Simulation summary

crystal; functional; d(In-N) to the leaving ligand in the reactant [Å]; total Wiberg-Mayer bond order to the leaving ligand; relaxed force constant of the bond that breaks [N/m]; Bader fragment charge of the leaving ligand before dissociation [e]; electronic dissociation energy to unrelaxed fragments [kJ/mol]
gas-phase reaction In(NH2)(NMe2)2 → In(NH2)(NMe2) + NMe2; PBE0-D3(BJ); 2.014; 0.88; 293; -0.54; 236
gas-phase reaction InMe2(NH2) → InMe2 + NH2; PBE0-D3(BJ); 2.024; 0.97; 280; -0.59; 333